Sr2Au3Ge in R-3m, #166; GGA-PBEsol; density of states N(E) averaged over approximately EF ± 0.2 eV: 0.409 states/eV per atom
CuSn in P6/mmm; HSE; density of states N(E) averaged over approximately EF ± 0.2 eV: 0.336 states/eV per atom
Ru3Al2Sn in P-3m1, #164, cell parameters taken from Fe3Al2Sn; r²SCAN; density of states N(E) averaged over approximately EF ± 0.2 eV: 0.559 states/eV per atom
Ti3VAl2C2 in P3m1, #156; r²SCAN; density of states N(E) averaged over approximately EF ± 0.2 eV: 0.408 states/eV per atom
BaPdAgCd in R3m, #160, cell parameters taken from BaPdAgIn; TPSS; density of states N(E) averaged over approximately EF ± 0.2 eV: 0.455 states/eV per atom; Fermi-surface average of vF: 6.016 10⁵ m/s
TiNb2Mo5 in I4/mmm; AM05; density of states N(E) averaged over approximately EF ± 0.2 eV: 0.738 states/eV per atom
Sc3GaAl3Ge2 in P-62m, #189; GGA-PBEsol; density of states N(E) averaged over approximately EF ± 0.2 eV: 0.434 states/eV per atom; Hill shear modulus: 58.97 GPa; E_VRH: 146.2 GPa; elastic stiffness coefficient c11: 171.1 GPa; elastic stiffness coefficient c12: 60.97 GPa; elastic stiffness coefficient c13: 56.63 GPa
NiAuSn in I4/mmm, #139, +1.5% [100] uniaxial strain, lateral dimensions fixed; r²SCAN+rVV10; density of states N(E) averaged over approximately EF ± 0.2 eV: 0.644 states/eV per atom; strain-induced change in total energy: 2.032 meV atom⁻¹; uniaxial tensile stress (negative in compression): 2.486 GPa
ScO2 in P-1, #2, uniaxially strained by +1% along [001]; r²SCAN; density of states N(E) averaged over approximately EF ± 0.2 eV: 0.314 states/eV per atom; strain-induced change in total energy: 0.468 meV atom⁻¹; uniaxial tensile stress (negative in compression): 1.385 GPa
NbTaAl2 in Cmmm, #65; r²SCAN; density of states N(E) averaged over approximately EF ± 0.2 eV: 0.437 states/eV per atom
TaV2SiC4 in P3m1, #156, +2% (10-10) biaxial strain; r²SCAN+SOC; density of states N(E) averaged over approximately EF ± 0.2 eV: 0.593 states/eV per atom; strain-induced change in total energy: 11.15 meV atom⁻¹; average of the two in-plane principal stresses (tension taken as positive): 7.412 GPa
AgSb3S6 in P-1, on the lattice of AgBi3S6; r²SCAN; density of states N(E) averaged over approximately EF ± 0.2 eV: 0.463 states/eV per atom